tetragonal Ba2FeSnO6 (P4mm) / DFT-r2SCAN / magnetic moment: 0.4 μB per atom
cubic CeMn2 (Fd-3m) / DFT-r2SCAN / calculated bandgap energy: 0.0 eV
CsCaCl3 (Cmcm) / DD-RSH-CAM with spin-orbit coupling / calculated Eg^dir − Eg (DD-RSH-CAM): 0.09 eV
cubic Na(BH4)2 (Fm-3m) / DFT-r2SCAN / ρ: 0.99 g/cm³ / energy relative to competing phases: 333 meV atom⁻¹ / cohesive energy per atom: 2.84 eV atom⁻¹ / electronic DOS g(EF): 0.15 per eV per atom
cubic Cs2RbCoF6 (Fm-3m) / DFT-r2SCAN / calculated bandgap energy: 2.7 eV
monoclinic TlBSe3 (Cc) / DFT-r2SCAN / ρ: 5.97 g/cm³ / energy relative to competing phases: 5 meV atom⁻¹ / cohesive energy per atom: 3.47 eV atom⁻¹
tetragonal LaCuSiS4 (I-4) / DFT-r2SCAN / ρ: 3.93 g/cm³ / energy relative to competing phases: 36 meV atom⁻¹ / cohesive energy per atom: 4.79 eV atom⁻¹
orthorhombic sodium tetrafluoroborate / PBE0 / calculated min. direct gap: 11.26 eV / ρ: 2.47 g/cm³ / energy relative to competing phases: -192 meV atom⁻¹; vs measured: density = 2.47 g/cm³ (orthorhombic)
rhombohedral LiMgF3 (R3c) / DFT-r2SCAN / shear modulus: 49.8 GPa / modulus of elasticity: 125 GPa
hexagonal TlIrS2 (P6_3/mmc) / r²SCAN+rVV10 / magnetic moment: 0.0 μB per atom
tetragonal Mo9H (I-4m2) / DFT-r2SCAN / ρ: 9.99 g/cm³ / energy relative to competing phases: 57 meV atom⁻¹ / cohesive energy per atom: 5.24 eV atom⁻¹ / electronic DOS g(EF): 0.65 per eV per atom
TlCuFe2O4 (C2/m) / DFT-r2SCAN / formation energy per atom: -1.2 eV atom⁻¹
monoclinic Pr2Y4O9 (Cm) / DFT-r2SCAN / formation energy per atom: -3.8 eV atom⁻¹
orthorhombic niobium tetraiodide (Cmc2_1) / r²SCAN+D4 / magnetic moment: 0.0 μB per atom
hexagonal ScNiAs (P6_3mc) / DFT-r2SCAN / ρ: 6.22 g/cm³ / energy relative to competing phases: 34 meV atom⁻¹ / cohesive energy per atom: 4.91 eV atom⁻¹
monoclinic RbMn2FeS4 (P2) / DFT-r2SCAN / volume: 27 Å3/atom
tetragonal potassium cyanate (P4mm) / DFT-r2SCAN / electronic dielectric permittivity εel (r2SCAN meta-GGA): 2.21
Cs4Mo2O7(O2) (P1) / r²SCAN+U / static k value: 8
tetragonal Na2Fe2O5 (P4/nmm) / DFT-r2SCAN / ρ: 3.54 g/cm³ / energy relative to competing phases: 91 meV atom⁻¹ / cohesive energy per atom: 4.40 eV atom⁻¹
tetragonal MnCo4Ga2Al (P4/mmm) / DFT-r2SCAN / ρ: 8.19 g/cm³ / energy relative to competing phases: 9 meV atom⁻¹ / cohesive energy per atom: 4.21 eV atom⁻¹ / electronic DOS g(EF): 0.40 per eV per atom
tetragonal Hf3Ga2 (P4/mbm) / DFT-PBE / magnetic moment: 0.0 μB per atom
tetragonal Rb2NaCrF5 (P4/mmm) / DFT-r2SCAN / largest local moment: 2.84 μB / volume magnetization μ0M: 0.00 T / ferromagnetic stabilization energy relative to the lowest competing magnetic order: -44 meV per magnetic atom
hexagonal Ca2Pt9B5 (P-6m2) / DFT-r2SCAN / magnetic moment: 0.0 μB per atom
Cs4Sn9 (I4mm), no spin / DFT-PBE / calculated min. direct gap: 1.51 eV